Computed values

We ran GGA-PBEsol on Na$_2$LiSe$_3$ (space group #8) and found that its polycrystalline transverse sound velocity is 1.506 km s⁻¹ and its Debye temperature from elastic constants is 173.0 K.
When Ta4V4Al3Sn (space group P2/m) is calculated with MACE-MPA-0 (machine-learned potential), the polycrystalline transverse sound velocity is 2.849 km s⁻¹ and the Debye temperature from elastic constants is 369.7 K.